Simulation summary

We ran LAK on r2SCAN geometries on an In atom (bonded to 5 O at 2.04 to 2.61 Å) in amorphous InGaZnO$_{4}$ with a low mass density of 4.75 g cm⁻³ (no defects, quench #4) (remark: such values missed their lab check, which had only other elements; a learned potential made the glass) and found that its ¹¹⁵In quadrupolar coupling constant C_Q is -223 MHz. When an In atom (bonded to 6 O; 3.68 Å from the defect) at an O vacancy holding one H (charge +1; as H on metal; the missing O was bonded to 1 In, 1 Ga and 2 Zn; nearest metals In at 2.0 Å, Zn at 2.3 Å, Zn at 2.4 Å, Ga at 2.7 Å and Zn at 3.5 Å) in amorphous In-Ga-Zn-O (In:Ga:Zn = 1:1:2) is calculated with r²SCAN (remark: such values missed their lab check, which had only other elements; a learned potential made the glass; includes a lasting rearrangement of the glass), the ¹¹⁵In quadrupolar coupling constant C_Q is 229 MHz and the η$_{Q}$ is 0.72. When an In atom (bonded to 6 O at 2.08 to 2.30 Å) in amorphous In-Ga-Zn oxide (In:Ga:Zn = 4:1:1) (defect-free, quenched sample 1) is calculated with r²SCAN (remark: such values missed their lab check, which had only other elements; a learned potential made the glass), the ¹¹⁵In quadrupolar coupling constant C_Q is -194 MHz and the η$_{Q}$ is 0.46. When an In atom (bonded to 5 O; 2.97 Å from the defect) at an O vacancy holding one H (charge -1; as H on metal; the missing O was bonded to 2 In and 1 Ga; nearest metals Ga at 2.0 Å, In at 2.7 Å, In at 3.0 Å, In at 3.1 Å and In at 3.4 Å) in amorphous In-Ga-Zn oxide (In:Ga:Zn = 10:1:1) is calculated with r²SCAN (remark: such values missed their lab check, which had only other elements; a learned potential made the glass; it may ionize in a larger cell; metals trap two of the electrons, and in HSE06 such forms are almost never as stable as charge +1; includes a lasting rearrangement of the glass), the ¹¹⁵In quadrupolar coupling constant C_Q is 138 MHz and the η$_{Q}$ is 0.78.